Calculated properties

Task: estimate the a mean-field microkinetic model on optB88-vdW//rev-vdW-DF2 (worse than guessing on published processes) result for thermal ALD of Rh on Rh(111) from Rh(CH2CHCHCH2)Cp, then N2O (doses: 10 Pa for 2 s then 100 Pa for 10 s, with 5 s purges) (remark: this model missed its lab check; the precursor already loosens a ligand as it lands; the model has no sink for the precursor's carbon, so any that stays limits growth; self-limited growth).
Answer: net Rh deposition per ALD cycle at 300 °C 2.8 atoms/nm² and net Rh deposition per ALD cycle at 400 °C 2.9 atoms/nm²